Computed values

Formula	Space group	System	Theory	Result
rhombohedral La₄AgZn₂Al(101̄0)	R3̄m, no. 166	7.6 Å film	DFT-PBEsol	density of states within about 0.2 eV of the Fermi energy 1.192 states/eV per atom
tetragonal RuPt₅Pd₄	P4/mmm, no. 123	-	PET-OMAD-S (machine-learned potential)	lowest ω_opt(Γ) (< 0 if imaginary) 34.64 cm-1